LuThNbO₆ (Imm2, orthorhombic)
functional: r2SCAN
magnetic moment per atom: 0.00 μB per atom

Fe3Ir4Al (Im-3m)
functional: r2SCAN
magnetic moment per atom: 0.00 μB per atom

BaRh4Ge4 (I4/m)
functional: r2SCAN
volume per atom: 18.9 Å^3/atom

V₃MoN₄ (P6₃/mmc, hexagonal)
functional: PBE
volume per atom: 9.0 Å^3/atom